Simulation summary

formula & symmetry & system & functional & length of the most stretched Pd–Pd bond at 0% tensile strain [Å] & length of the most stretched Pd–Pd bond at 1% tensile strain [Å] & length of the most stretched Pd–Pd bond at 2.5% tensile strain [Å] & length of the most stretched Pd–Pd bond at 5% tensile strain [Å] & length of the most stretched Pd–Pd bond at 7.5% tensile strain [Å] & length of the most stretched Pd–Pd bond at 10% tensile strain [Å] \\
\hline
PdSi & Pnma & MnP-type structure, axes b < a < c, in tension along [100], other stresses relaxed & r2SCAN & 2.882 & 2.907 & 2.946 & 3.011 & 3.076 & 3.142 \\